First-principles data

With DFT (PBEsol), we obtain for a (10-10) film of CrGe (about 12 Å thick, with Pb for the outermost Ge) a WF of 4.16 eV.

With SOGGA, we obtain for the (100) surface of cesium thallium chloride Cs2TlCl5 in I4mm (d_slab = 19.3 Å) (remark: doubtful: it includes the strain energy of another functional's geometry) a specific surface energy of 0.09 J/m².

With r2SCAN meta-GGA, we obtain for the (11-20) surface of Pb4SnS2Se3 in R-3m (6.4 Å film) a specific surface energy of 0.53 J/m².

With r²SCAN+SOC, we obtain for the (100) surface of Lu-Pb compound LuPb2 in I4/mmm (d_slab = 9.6 Å) an electronic density of states near the Fermi level (within about 0.2 eV) of 0.852 states/eV per atom.

Calculations on Ti2TaAl3 in Cmmm with r²SCAN+SOC yield an electronic density of states near the Fermi level (within about 0.2 eV) of 0.599 states/eV per atom.

Calculations on Ga substituting for In in YSc2InN4 in Pmmm (1 in 4) with LAK (remark: doubtful: it includes the strain energy of another functional's geometry) yield a substitutional energy of -0.12 eV.

With PET-OMAD-S (machine-learned potential), we obtain for CdNa2SiSe2S2 in C2 a formation enthalpy of -0.84 eV atom⁻¹.

Calculations on a neutral Al vacancy in NbAuAl in I4mm (27-atom cell) with TM yield an electronic density of states near the Fermi level (within about 0.4 eV) of 0.473 states/eV per atom.